crystal, system, method, remark, nuclear quadrupole coupling constant C_Q of ¹⁷O [MHz]
InGaZnO4 (amorphous), "O atom (bonded to 2 In and 1 Ga; 3.65 Å from the defect) at an O vacancy holding two H (charge +2; as one H on metal and a hydroxyl; the missing O was bonded to 2 In and 1 Zn; nearest metals In at 2.0 Å, In at 2.3 Å, Zn at 2.7 Å, Ga at 3.4 Å and Ga at 3.6 Å)", LAK on r²SCAN geometries, such values missed their lab check; a learned potential made the glass; the structure isn't a minimum in HSE06, 5.99